At the DFT (LDA) level, orthorhombic molybdenum diphosphide (MoP$_{2}$) [Cmc2$_{1}$, No. 36] shows a density of states within about 0.4 eV of the Fermi level of 0.179 states/eV per atom.